First-principles data

compound	symmetry	case	functional	remark	result
F_O in amorphous In-Ga oxide (In:Ga = 3:1)	-	Fermi level at the conduction band edge, reference states ½F₂ and ½O₂, oxygen site with original nearest neighbors Ga (1.85 Å) and In (2.17, 2.31, 2.32 Å)	hybrid DFT (HSE06)	a learned potential made the glass; not checked against measurements; one site in one model	defect formation energy, q = +1 -0.80 eV
OH-terminated α-cristobalite SiO₂(101) with 4.9 single Si-OH groups per nm²	-	band of the O-H stretch of weakly hydrogen-bonded OH bonded to Si (the higher in wavenumber of 2 such; one mode per cell) at the reacting site after the step O-Hf(C5H5)(OH)2* + H2O → O-Hf(OH)3* + CpH (earlier: HfCp(NMe2)3 binds at O-H and loses NMe2 as HNMe2, then H2O replaces the grafted group's NMe2 with OH, releasing HNMe2 (twice)), 1.6 nm² supercell	r2SCAN+rVV10	not checked against measurements; the product may have lower forms	IR band intensity per simulation cell (electric field along the surface normal) 1.1 km/mol
dissociation of adsorbed Co(CO)₃(NO) into adsorbed Co(CO)₃ and NO on mixed Co/Si-terminated CoSi(100) precovered with 20.5 cobalt atoms per nm²	-	1.17 nm² surface supercell	harmonic transition-state theory on r2SCAN+rVV10//rev-vdW-DF2	the same calculation in rev-vdW-DF2 missed its lab check on clean surfaces' barriers; the energy of spin polarization is rev-vdW-DF2's; the slab's lower magnetic state isn't used; may be too fast, as any rise to the separated fragments isn't counted	log10 of the probability of reaction per surface impingement from the gas at 300 °C 0.0
4H-silicon carbide	-	Cl_C–P_Si center, ground-state configuration in each charge state	DFT (r2SCAN)	not checked against measurements	lowest eigenvalue of the elastic dipole tensor in charge state +2, with the Fermi level at the VBM (positive for lattice expansion) 7.3 eV; intermediate principal value of the force dipole tensor (elastic dipole, positive for dilation of the crystal) in the +2 charge state, E_F at the valence band top 15.7 eV; largest principal value of the elastic dipole tensor in charge state +2 with the Fermi level at the VBM (positive for lattice expansion) 23.3 eV
amorphous oxide with a metal composition of In:Ga:Zn = 3:1:2	-	O atom (bonded to 2 In, 1 Ga and 1 Zn; 3.24 Å from the defect) at an O vacancy holding two H (charge +2; as one H on metal and a hydroxyl; the missing O was bonded to 4 In; nearest metals In at 2.1 Å, In at 2.3 Å, In at 2.3 Å, In at 2.6 Å and Ga at 3.5 Å)	DFT (r2SCAN)	such values missed their lab check; a learned potential made the glass	NQCC C_Q for ¹⁷O 3.85 MHz; EFG tensor asymmetry 0.40
bare RuAl(110) surface	-	ordered monolayer of the phosphonic acid C6H7O3P (R-PO(OH)2 → RPO3* + H2, R = phenyl), surface density 3.99 molecules per nm², 2 in each cell	optB88-vdW on rev-vdW-DF2 geometries	this kind of calculation missed its lab check; r2SCAN+rVV10's magnetism here may be an artefact; such changes were mostly too negative; noisy by about 0.05 eV	work function shift ΔΦ on coating -1.36 eV
amorphous Ga-Zn oxide (Ga:Zn = 1:5)	-	Zn atom (bonded to 4 O at 1.90 to 2.07 Å), defect-free, quenched sample 7	HSE06 on r2SCAN geometries	such values missed their lab check; a learned potential made the glass	⁶⁷Zn quadrupole coupling constant (C_Q) 24.1 MHz
O₃(ads) on clean Ag(111)	-	coverage 0.87 × 10¹⁴ cm⁻², molecular state	r2SCAN+rVV10	-	adsorption-induced deformation energy of the surface 0.13 eV; adsorbate preparation energy 0.75 eV; interaction energy between the deformed adsorbate and the deformed surface -3.02 eV; nonlocal vdW term of the adsorption energy -0.23 eV; zero-point vibrational energy difference upon adsorption 0.01 eV; highest harmonic ν̃ of the adsorbate 861 cm⁻¹
wurtzite gallium(III) nitride	-	S_N–Sn_Ga center, total spin moment of 0 μB in the +2 charge state and 1 μB in the +1 charge state, with a metastable structure in the +2 charge state	DFT (r2SCAN)	the pair isn't bound at some charges; such values missed their lab check	E_rel (q = +2, from the q = +1 geometry) 0.78 eV; mean number of phonons emitted (Huang–Rhys factor) on relaxing in charge state +2 from the charge +1 geometry 28; 1D effective phonon energy ħΩ, charge +2, +2/+1 CCD 24 meV; 1D effective phonon energy ħΩ, charge +1, +2/+1 CCD 21 meV; emission linewidth at 0 K for hole capture by the +1 charge state 0.41 eV
Ti diffusion along the Σ3(112)[11̄0] symmetric tilt GB in bcc W	-	-	RPBE	the same calculation in r2SCAN missed its lab check	migration energy of the Ti–vacancy pair on W sites along [11̄0] 1.63 eV; migration energy of the Ti–vacancy pair on W sites along [111̄] 1.56 eV
reaction Cu(hfac)(vtms)* → Cu(hfac)* + vtms* on Al/Cu-terminated θ-CuAl2(101)	-	hfac: hexafluoroacetylacetonate, vtms: vinyltrimethylsilane, SiC5H12	harmonic transition-state theory on optB88-vdW//rev-vdW-DF2	the same calculation in rev-vdW-DF2 missed its lab check on barriers	log10 of the forward rate coefficient in s⁻¹ at 200 °C 10.5; log10 of the forward rate coefficient in s⁻¹ at 300 °C 10.9; log10 of the forward rate coefficient in s⁻¹ at 400 °C 11.3; 300 °C reverse rate constant per site at unit coverages, log10(k/s⁻¹) 4.9; log10 of the probability of reaction per surface impingement from the gas at 300 °C 0.0
the reaction Al(CH3)3* → Al(CH3)2* + CH3* on Al/Ni-terminated NiAl(110) precovered with 2.4 dmap per nm²	-	1.64 nm² cell, dmap: 1-dimethylamino-2-propoxide	harmonic transition-state theory on rev-vdW-DF2	this method missed its lab check on clean surfaces' barriers; the layer rearranges into a higher form than its reference, and a lower one may exist; the layer rearranges into a lower form than its reference; the layer has a lower arrangement that the search missed; the saddle has no imaginary mode on a rigid slab	300 °C reverse rate constant per site at unit coverages, log10(k/s⁻¹) 8.0
HCHO* → HCO* + H* on Mo(110) precovered with 12.5 CO/nm²	-	1.12 nm² surface supercell	harmonic transition-state theory on r2SCAN+rVV10//rev-vdW-DF2	the same calculation in rev-vdW-DF2 missed its lab check on clean surfaces' barriers; the barrier may be too high, as the path starts above the reactants' lowest state; any barrier to entering the layer is left out	decadic logarithm of the reactive sticking coefficient at 300 °C in the absence of blocking by the layer 0.0
gold	Fm3̄m, no. 225	dissolved Mo	DFT (r2SCAN)	this method missed its lab check on differences between solutes	Q_vac (equilibrium, from the most stable site) 1.55 eV
monoclinic zirconium dioxide	P2₁/c, no. 14	vanadium-on-zirconium substitution, N↑ − N↓ equivalent to 1 μB at q = 0 and 2 μB at q = -1	DFT (r2SCAN)	the host also self-traps holes; such barriers missed their lab check, and real ones can be far lower	Marcus barrier for hole capture in charge state -1 0.31 eV
ordered Mg₀.₅Zn₀.₅Se	P4̄m2, no. 115	Mo_Mg, ordered structure, atoms exchanged with the bulk elements	hybrid DFT (HSE06)	a hybrid suits this metal reservoir poorly; not checked against measurements	midgap formation energy 3.89 eV; ground-state defect charge for E_F − E_V = E_g/2 1 e; defect formation energy of the +2 charge state for E_F at the valence band edge 1.37 eV; defect formation energy of the +1 charge state for E_F at the valence band edge 2.42 eV; defect formation energy of the 0 charge state for E_F at the valence band edge 4.19 eV; defect formation energy of the -1 charge state for E_F at the valence band edge 6.94 eV